* trigonal Yb₃Si₅ (P31m, trigonal), Sn incorporated on the Si sublattice (3-fold site), 1-in-15 replacement: PBEsol electronic DOS in a window of about ±0.4 eV centered on the Fermi energy 3.416 states/eV per atom
* orthorhombic Hf₃Mo₂Pd(010) (Cmmm, orthorhombic), 6.9 Å thick layer: HISS work function φ 4.7 eV
* orthorhombic ZrAuGaSn (Pmmm, orthorhombic): r²SCAN-L electronic DOS in a window of about ±0.4 eV centered on the Fermi energy 0.443 states/eV per atom
* monoclinic SrBiBS₄(001) (C2/m, monoclinic), 14.6 Å thick layer: HSE06 E_vac − E_VBM 6.4 eV
* trigonal NaHf₂N₃ (P3̄m1, trigonal), K incorporated on the Na sublattice, 1-in-4 replacement: HSE06 (remark: doubtful: it includes the strain energy of another functional's geometry) substitutional energy 0.8 eV
* NiFe (I41/amd), (110) surface, 9.9 Å film: HSE12s electronic DOS in a window of about ±0.2 eV centered on the Fermi energy 0.238 states/eV per atom, spin polarisation of the electronic states near the Fermi level 5.32 %, max. atomic spin moment m_s 3.453 μB
* orthorhombic ordered Cs₀.₅Li₀.₅I(100) (Immm, orthorhombic), 11.7 Å thick layer: HSE06 computed minimum direct band gap 4.588 eV
* rock salt indium phosphide, Hf incorporated on the In sublattice, with 25% hafnium: r2SCAN a-axis lattice constant 5.456 Å, average nearest-neighbor distance at the 6-coordinate dopant site 2.728 Å
* tetragonal ScHfPt₆ (P4/mmm, tetragonal), neutral vacancy on the Pt sublattice (next to 4 Hf and 8 Pt), 32-atom supercell: SOGGA (remark: doubtful) electronic DOS in a window of about ±0.4 eV centered on the Fermi energy 0.436 states/eV per atom
* SrCu (R-3m), (11-20) surface, 8.5 Å film: HSE06 work function φ 2.8 eV
* Ba2PdCuAl6 (R-3m), La substituting for Ba, 1 in 8: r2SCAN a-axis lattice constant 6.600 Å, c-axis lattice parameter 17.91 Å, average nearest-neighbor distance at the 22-coordinate dopant site 3.771 Å, relative change in volume per atom -1.083 %
* orthorhombic FeCo₆Ga₅ (Cmmm, orthorhombic): PET-OMat-S (machine-learned potential) (remark: without LO-TO splitting) ω_max(Γ) 267 cm-1
* rhombohedral BaCa₂Zn₂Ga₂(112̄0) (R3̄m, rhombohedral), 11.4 Å thick layer: r²SCAN+SOC electronic DOS in a window of about ±0.2 eV centered on the Fermi energy 0.503 states/eV per atom
* orthorhombic Pd₂Cd₃In₃ (Amm2, orthorhombic): r2SCAN average distance d_avg from Cd to the 3 nearest atoms 2.844 Å
* monoclinic CaNi₂In₂(001) (C2/m, monoclinic), 9.7 Å thick layer: r2SCAN surface energy γ 1.1 J/m^2
* AsP3 (Cm), Sn substituting for As, 1 in 12: HSE06+D3(BJ) computed highest occupied to lowest unoccupied eigenvalue gap 0.000 eV